First-principles data

With GGA-PBEsol, we obtain for cubic Ta11NbCr4 (space group Pm-3m) (under uniaxial strain of -1% in the [111] direction) a density of states within about 0.4 eV of the Fermi level of 1.196 states/eV per atom, an energy relative to the unstrained cell of 0.487 meV/atom and a uniaxial stress, positive in tension of -1.130 GPa.
With rVV10, we obtain for Mo3VS8 (space group Pmm2) a density of states within about 0.4 eV of the Fermi level of 0.312 states/eV per atom, a shear modulus (Hill average) of 33.22 GPa, a Young's modulus (Hill average) of 83.50 GPa and a Poisson's ratio (Hill average) of 0.257.
Calculations on rhombohedral Sr8AuN4 (space group R-3m) (under +3.6% shear between [11-20] and [0001]) with DFT-LDA yield a density of states within about 0.4 eV of the Fermi level of 0.246 states/eV per atom, an energy relative to the unstrained cell of 1.116 meV/atom and a shear stress of 0.386 GPa.
With r2SCAN+rVV10, we obtain for TaMo3Se8 (space group P-6m2) (+1.6% biaxial strain in the (0001) plane, other dimensions held) a density of states within about 0.4 eV of the Fermi level of 0.197 states/eV per atom.
Calculations on orthorhombic La2Cu2O5 (space group Pbam) (+2.4% biaxial strain in (001), no Poisson relaxation) with HSE12s+SOC yield a density of states within about 0.4 eV of the Fermi level of 0.189 states/eV per atom.
With r²SCAN, we obtain for CrSnS2 (space group R-3m) (spins parallel) a density of states within about 0.4 eV of the Fermi level of 0.325 states/eV per atom, a spin polarisation near the Fermi level of 57.26 % and a largest spin moment on one atom of 2.712 μB.
Calculations on rhombohedral PdCo2Ni2Si10 (space group R3m) (pressurized to 3 GPa) with MGGAC yield a density of states within about 0.4 eV of the Fermi level of 0.185 states/eV per atom.
With DFT-LDA, we obtain for SnV2S6 (space group C2/m) (spins alternating (010) planes) (remark: doubtful: the result may owe much to the strain of another method's geometry) a density of states within about 0.4 eV of the Fermi level of 0.623 states/eV per atom.
With GGA-PBEsol, we obtain for orthorhombic CoFe3N4 (space group Amm2) a density of states within about 0.4 eV of the Fermi level of 0.625 states/eV per atom and an energy relative to the Pc order of 2.487 meV/atom.
Calculations on trigonal Co3Ni5Ge4 (space group P3m1) with BEEF-vdW (remark: doubtful: a missing or small moment may come from starting with too little spin, or none) yield a density of states within about 0.4 eV of the Fermi level of 0.767 states/eV per atom.
Calculations on monoclinic Y3ScPt4Ag4 (space group Cm) ([100] axis strained by +3.6%, remaining dimensions unchanged) with r²SCAN yield a density of states within about 0.4 eV of the Fermi level of 0.456 states/eV per atom, an energy relative to the unstrained cell of 12.57 meV/atom and a uniaxial stress, positive in tension of 5.337 GPa.
Calculations on cubic EuHg (space group Pm-3m) (initial structure: Pnma) with HSE (remark: doubtful) yield a density of states within about 0.4 eV of the Fermi level of 0.542 states/eV per atom.
Calculations on orthorhombic TaFePd4 (space group Cmmm) with GGA-PBEsol yield a density of states within about 0.4 eV of the Fermi level of 0.691 states/eV per atom and a largest spin moment on one atom of 2.341 μB.
Calculations on SrCaMg2Cu4 (space group P4/mmm) (+1% uniaxial strain along [100]) with GGA-PBEsol yield a density of states within about 0.4 eV of the Fermi level of 0.429 states/eV per atom, an energy relative to the unstrained cell of 0.182 meV/atom and a uniaxial stress, positive in tension of 0.385 GPa.
With r2SCAN-L, we obtain for monoclinic Mn3WO8 (space group P2) (remark: not the ground state; doubtful: the average over energy may be far from the value at the Fermi level itself, and can even change the other way) a density of states within about 0.4 eV of the Fermi level of 0.252 states/eV per atom.
With GGA-PBEsol, we obtain for orthorhombic Zn2Al (space group Immm) a density of states within about 0.4 eV of the Fermi level of 0.321 states/eV per atom.
With GGA-PBEsol, we obtain for tetragonal Ta5In11 (space group P4mm) a density of states within about 0.4 eV of the Fermi level of 0.546 states/eV per atom.
Calculations on Zr3PdSi3 (space group C2/m) (+1.5% biaxial strain in the (001) plane) with N12 yield a density of states within about 0.4 eV of the Fermi level of 0.472 states/eV per atom.
With r²SCAN, we obtain for MoW3Rh8 (space group Pm) a density of states within about 0.4 eV of the Fermi level of 0.712 states/eV per atom and an energy relative to the Cm order of -0.096 meV/atom.
With r²SCAN, we obtain for orthorhombic Nb4WCr3N4 (space group Amm2) (under uniaxial strain of +1% in the [100] direction) a density of states within about 0.4 eV of the Fermi level of 0.354 states/eV per atom, an energy relative to the unstrained cell of 1.673 meV/atom and a uniaxial stress, positive in tension of 4.576 GPa.
Calculations on trigonal Sn5Ge10C (space group P3m1) with r²SCAN yield a density of states within about 0.4 eV of the Fermi level of 0.134 states/eV per atom.
Calculations on orthorhombic Sc2Ti2BiSb (space group Cmmm) with GGA-PBEsol yield a density of states within about 0.4 eV of the Fermi level of 1.116 states/eV per atom, a highest zone-centre vibration of the computed cell of 264.7 cm⁻¹ and an energy relative to the I4mm order of 1.935 meV/atom.
Calculations on orthorhombic Sr2Ni4Mg3Zn3 (space group Cmmm) with HISS yield a density of states within about 0.4 eV of the Fermi level of 0.357 states/eV per atom.
With rVV10, we obtain for trigonal ZrCr2Se8 (space group P-3m1) (using the ZrMo2Se8 cell parameters) a density of states within about 0.4 eV of the Fermi level of 0.782 states/eV per atom.